Calculations on Ag6AsPS6 (space group R3) with MACE-MPA-0 (machine-learned potential) (remark: doubtful: it relaxed to a cell whose proportions differ from the given one's by over 8%) yield a volume of 22.3 Å^3/atom.